First-principles data

| compound | symmetry | system | theory | workfunction [eV] |
|---|---|---|---|---|
| AuTe2Cl | Cmcm | (010) facet, Cl termination above 2 Te | r2SCAN+rVV10 | 5.03 |
| D1a WNi4 | - | (110) facet, Ni termination above Ni and W | DFT-r2SCAN | 4.51 |
| Co8Ge | I4/mmm | (100) facet, half a plane of Co2Ge termination above Co | DFT-r2SCAN | 4.67 |
| Mn2NbAl | Fm-3m | (111) surface, ending in Mn over Al | DFT-r2SCAN | 3.26 |
| Ca4PtZn3 | Pmm2 | (001) facet, Ca termination above Zn | DFT-r2SCAN | 2.76 |
| MAB phase Mn2AlB2 | - | (110) facet, Mn termination above B | DFT-r2SCAN | 4.57 |
| Y6AsO12 | R-3 | (21-34) facet, Y6AsO12 termination above Y6AsO12 | DFT-r2SCAN | 5.43 |
| ScRuGe | P-62m | (11-20) facet, 2 Sc termination above Ru | DFT-r2SCAN | 3.69 |
| ordered ZrAsTe0.5Se0.5 | Imm2 | (001) facet, Se termination above Zr | DFT-r2SCAN | 6.08 |
| La2Rh3Ir | R-3m | (10-11) surface, ending in La over Rh2Ir | DFT-r2SCAN | 1.93 |
| KMo3Te3 | P63/m | (10-10) surface, ending in Te over K, Te and Mo | r2SCAN+rVV10 | 3.27 |
| Ca2Pt2Ga | C2/c | (11-1) facet, CaGa termination above Pt | DFT-r2SCAN | 3.12 |